Y2MgZrSb2 (P-4m2) / r2SCAN meta-GGA / density: 5.87 g/cm³ / E_coh: 4.32 eV per atom / density of states at the Fermi level: 0.415 per eV per atom
Ca2Pd3Be (R-3m) / DFT (PBEsol) / square-wire resistivity ρ (w = 8 nm, T = 300 K): 24.8 μΩ cm
PtKB (P-6m2) / r2SCAN meta-GGA / smallest eigenvalue of the plasma frequency tensor: 1.19 eV / solar absorptance α_s (flat surface): 43 % / plasmonic quality factor −ε_1/ε_2 at 633 nm: 0.00 / reflectivity R(λ = 633 nm): 50 % / visible light transmittance of a film 10 nm thick: 52 % / reflectance difference between polarizations at 633 nm: 50 points
KPHF5 (P4/nmm) / r2SCAN meta-GGA / density: 2.31 g/cm³ / E_compound − E_competing phases: 18 meV/atom / E_coh: 3.93 eV per atom
TaTi2C3 (P63/mmc) / r2SCAN meta-GGA / computed energy gap: 0.00 eV
PtBaGe2 (Cmcm) / r2SCAN meta-GGA / density: 8.47 g/cm³ / E_compound − E_competing phases: 39 meV/atom / E_coh: 4.64 eV per atom / density of states at the Fermi level: 0.52 per eV per atom
TlRbC4O4 (C2/m) / r2SCAN meta-GGA / ε_elec from r2SCAN: 3.04
PtThP (P-6m2) / r2SCAN meta-GGA / density: 12.40 g/cm³ / E_compound − E_competing phases: -33 meV/atom / E_coh: 6.50 eV per atom / density of states at the Fermi level: 0.68 per eV per atom
Zn3SeS2 (Cmc21) / HSE06 hybrid DFT / volume per atom: 21.0 Å^3/atom
Li2IBr (P4mm) / r2SCAN+D4 / enthalpy of formation: -1.51 eV per atom
BaHfB2O6 (R-3) / r2SCAN, of the electrons alone, at long wavelengths / Δn: 0.136 / optical index n: 1.794
CsRb2Ag3As2 (R-3m) / r2SCAN+rVV10 / density: 5.41 g/cm³ / E_compound − E_competing phases: -16 meV/atom / E_coh: 2.70 eV per atom